Calculated properties

RPBE//r2SCAN+rVV10 predicts that the reaction In (second layer) + Ge (top layer) → In (top layer) + Ge (second layer) (direct exchange between the top two layers; the two bonded atoms swap places directly, with no adatom or vacancy to help) on clean Ge(001)-2x1 (2.56 nm² cell) (remark: not checked against measurements) has an activation barrier from an intermediate of 0.39 eV, a ΔE‡_rev of 0.86 eV and an overall kinetic barrier (largest cumulative energy climb between any state and a later one) of 0.46 eV.
HSE06-D3(BJ)//r2SCAN+rVV10 gives the reaction O-H* + O-AlMeCl* → (O)2AlCl* + CH4 (later ligand exchange; following O-H* + AlMe2Cl → O-AlMeCl* + CH4; the grafted Al is bonded to one O and one OH of the surface) on amorphous SiO2 surface bearing 4.1 OH groups per nm² (1.45 nm² cell) (remark: r2SCAN+rVV10 missed its lab check on barriers; one patch of a glass that a learned potential made) an E_a of 1.37 eV and a reverse reaction barrier relative to the adsorbed product state of 1.51 eV.
RPBE//r2SCAN+rVV10 gives the reaction N-H* + HfCl4 → N-HfCl3* + HCl (first ligand exchange) on GaN(10-10) surface terminated by one NH2 per top-layer Ga and one H per top-layer N (0.99 nm² cell) (remark: r2SCAN+rVV10 missed its lab check on barriers; a higher saddle may lie on the way) an activation energy from the adsorbed state of 0.98 eV, a transition-state energy relative to the separated reactants of 0.31 eV, a reverse reaction barrier relative to the adsorbed product state of 0.35 eV and an energetic span of the reaction path, desorption included (largest rise from any state to a later one) of 1.55 eV.
ωB97M-V//r2SCAN+rVV10 with a CCSD(T) cluster correction gives the etch step (*Si)SiF3 + HF(g) + HF(g) → *SiH + HF(g) + SiF4(g) (HF breaking the last Si-Si back bond, with a second HF as the proton's relay; once the site has reacted with 2 HF) on Si(100)-(2×1):H with one H on each dimer atom (1.18 nm² cell) (remark: r2SCAN+rVV10 missed its lab check on barriers) an activation energy from the adsorbed state of 1.90 eV, a transition-state energy relative to the separated reactants of 1.27 eV and a reverse activation barrier relative to an intermediate of 3.27 eV.
rev-vdW-DF2//r2SCAN+rVV10 gives the reaction PH3(g) + H* → PH2* + H2(g) (exchange with a surface group; the two bonds swap partners) at a surface Ge atom next to Ge on hydrogen-terminated Si(001)-2×1 surface (2.36 nm² cell) (remark: not checked against measurements) an activation energy from the adsorbed state of 1.95 eV, a transition-state energy relative to the separated reactants of 1.75 eV, a reverse reaction barrier relative to the adsorbed product state of 2.16 eV and an energetic span of the reaction path, desorption included (largest rise from any state to a later one) of 1.95 eV.
optB88-vdW//r2SCAN+rVV10 predicts that the reaction SiMe3(NEt2) → C7H18NSi* + H* (by C-H scission; SiMe3(NEt2) = (diethylamino)trimethylsilane) on clean molybdenum (110) surface (1.12 nm² cell) (remark: r2SCAN+rVV10 missed its lab check on barriers) has an activation barrier from the adsorbed state of 0.47 eV and a transition-state energy relative to the separated reactants of -0.56 eV.
RPBE//r2SCAN+rVV10 predicts that the reaction Ru(EtCp)(dmpd) → C14H19Ru* + H* (by C-H scission, with the H going to the surface's N; Ru(EtCp)(dmpd) = (2,4-dimethylpentadienyl)(ethylcyclopentadienyl)ruthenium) on clean TiN(100) (1.16 nm² cell) (remark: r2SCAN+rVV10 missed its lab check on barriers; its electronic state is in doubt) has an activation barrier from the adsorbed state of 1.11 eV.
r2SCAN+rVV10 predicts that the etch step *Ru + *Cl → RuCl(g) (the Ru is an adatom, and takes Cl from the terrace) on Ru(0001) with 1.0 Cl per nm² on its terrace (1.01 nm² cell) (remark: not checked against measurements; a structure isn't fully relaxed) has an E_a of 0.47 eV and an activation energy of the reverse reaction, measured from the adsorbed products of 0.10 eV.
rev-vdW-DF2//r2SCAN+rVV10 gives the reaction SiMe3(NMe2) → SiMe3* + NMe2* (dissociative adsorption) on bare Cu2O(111) (1.24 nm² cell) (remark: r2SCAN+rVV10 missed its lab check on barriers; the reference surface relaxed to a lower form) an activation energy from the adsorbed state of 1.10 eV, a transition-state energy relative to the separated reactants of -0.31 eV and a ΔE‡_rev of 0.63 eV.
rev-vdW-DF2//r2SCAN+rVV10 predicts that the reaction OH* + imidazole → N2C3H3* + H2O on a-Al2O3 with an OH site density of 7.2 sites/nm² (1.11 nm² cell) (remark: r2SCAN+rVV10 missed its lab check on barriers; one patch of a glass that a learned potential made; other bonds change too; the slab has a lower form) has an activation barrier from the adsorbed state of 1.53 eV and a transition-state energy relative to the separated reactants of 0.08 eV.
r2SCAN+rVV10 gives the reaction C3H9Si* + H2O → C3H10Si + OH* at a full inhibitor layer of chlorotrimethylsilane (bound by SiMe3Cl → SiC3H9* + Cl*; 2.0 per nm²) on clean tungsten (110) surface (1.48 nm² cell) (remark: this method missed its lab check on layers' densities and losses; includes a rearrangement of the surface; the products lie above the transition state) an activation barrier from the adsorbed state of 0.38 eV.
HSE06-D3(BJ)//r2SCAN+rVV10 predicts that the reaction O-H* + SiMe3(NMe2) → O-SiMe3* + HNMe2 (first ligand exchange) on monoclinic HfO2(-111) ALD starting surface with 2.3 terminal hydroxyls and 2.3 bridging hydroxyls (OH) per nm² (1.31 nm² cell) (remark: r2SCAN+rVV10 missed its lab check on barriers; other bonds change too; the barrier may be largely the molecule's release from another site) has an activation energy from the adsorbed state of 0.81 eV, a transition-state energy relative to the separated reactants of -0.51 eV, a reverse reaction barrier relative to the adsorbed product state of 1.14 eV and an energetic span of the reaction path, desorption included (largest rise from any state to a later one) of 0.81 eV.
r2SCAN on r2SCAN+rVV10 geometries predicts that the reaction Si-H + CH3OH → Si-OCH3 + H2 of one molecule with one Si-H bond in SiN:H (amorphous, H content 20 at.%, model Si44N62H26) (at the bond with the lowest transition state found) (remark: barely checked against measurements; the glass is a bond-switching model; probably about 0.2 eV too low, to judge by coupled cluster on molecules) has an energy barrier relative to the most stable pre-reaction complex at the bond of 1.54 eV.
rev-vdW-DF2//r2SCAN+rVV10 predicts that the reaction N-H* + SnCl4 → N-SnCl3* + HCl on amorphous Si2N2O with 1.7 NH2, 3.4 OH and 3.4 NH per nm² (1.18 nm² cell) (remark: r2SCAN+rVV10 missed its lab check on barriers; a higher saddle may lie on the way; its edge-sharing tetrahedra may be unusually reactive; one patch of a glass that a learned potential made; the slab has a lower form) has an activation barrier from the adsorbed state of 0.83 eV and a transition-state energy relative to the separated reactants of -0.27 eV.
r2SCAN+rVV10 predicts that the reaction N-H* + AlMe2(OiPr) → N-AlMe2* + iPrOH (AlMe2(OiPr) = isopropoxodimethylaluminium) on a-Si3N4 with 4.3 NH2/nm² and 4.3 NH/nm² (1.16 nm² cell) (remark: this method missed its lab check on barriers; a lower path may exist; its edge-sharing tetrahedra may be unusually reactive; one patch of a glass that a learned potential made; the slab has a lower form) has an activation barrier from the adsorbed state of 0.66 eV and a transition-state energy relative to the separated reactants of -1.32 eV.
r2SCAN+rVV10 gives the reaction Si-H + H2O → Si-OH + H2 of one molecule with one Si-H bond in amorphous hydrogenated silicon carbonitride (a-SiCN:H) containing 21 at.% hydrogen (Si46N32C26H28 model) (at one 1.46 Å bond picked as typical, with the attacked Si bonded to 1 H and 3 N, and the leaving H to 1 Si) (remark: barely checked against measurements; the glass is a bond-switching model; other bonds change too; this glass's gap and easiest reactions may be those of defects; probably about 0.2 eV too low, to judge by coupled cluster on molecules) an energy barrier relative to the most stable pre-reaction complex at the bond of 2.02 eV.